Computed values

4H-CSi, Re substitutional on Si (Re_Si), minimum-energy configuration at every charge state
functional: DFT-HSE06
remark: not checked against measurements
V_rel (q = 0): 6.6 Å³
formation energy sensitivity to equibiaxial tensile strain in the (001) plane for the defect with charge 0, ∂E_form/∂ε: -175 meV/%
strain sensitivity of the defect formation energy under [100] uniaxial tensile stress, signed minimum over orientations (q = 0): -77 meV/%
strain sensitivity of the defect formation energy under [100] uniaxial tensile stress, signed maximum over orientations (q = 0): -53 meV/%

sapphire (Al2O3), La substitutional on Al next to a Mg substitutional on Al (La_Al–Mg_Al), minimum-energy configuration at every charge state
functional: DFT-r2SCAN
remark: not checked against measurements
Ω_rel for q = -1 with EF at the valence-band maximum: 22.1 Å³
relaxation volume in charge state -1 with the Fermi level at the conduction band minimum: 14.2 Å³
strain derivative of the defect formation energy, dE_f/dε, for biaxial tension in the (001) plane, q = -1, EF at the VBM: -815 meV/%
strain derivative of the defect formation energy for uniaxial stress along [100] (tensile strain positive), charge state -1, EF at the VBM, minimum over defect orientations: -304 meV/%
upper limit over orientations of the formation energy vs. tensile strain slope, uniaxial stress along [100], charge -1, Fermi energy at the valence band edge: -276 meV/%